Calculated properties

Calculations on Fe3Cu2Co2 [C2/m] with DFT (LDA) (remark: doubtful: it includes the strain energy of another functional's geometry) yield a formation energy per atom of 0.14 eV/atom.
Calculations on Au2Ag2Ga [P4/mbm, #127] ([110] axis strained uniaxially by -1%) with DFT-r2SCAN yield an a-axis length of 6.703 Å, a lattice parameter c of 4.135 Å, a mass per unit volume of 12.14 g cm⁻³, a mean distance to the closest neighbouring atom of 2.647 Å, a shortest bond length from Au to its first coordination sphere of 2.550 Å and a maximum first-shell bond length around gold of 2.900 Å.